With r2SCAN+rVV10, we obtain for 4H hexagonal AgNbO3 (stress-free, space group Ama2) (remark: not checked against measurements; the 4H hexagonal cell's phonons weren't tested) an average Ag–ligand bond length of 2.248 angstrom, an Ag effective coordination number of 3.2, an average Nb–ligand bond length of 1.989 angstrom and a Nb effective coordination number of 5.9.